At the r2SCAN+rVV10 level, the (001) surface of RbKLi2O2 (P4/nmm) shows an IE (semilocal DFT) of 1.34 eV and an electron affinity χ from a semilocal functional of -1.65 eV.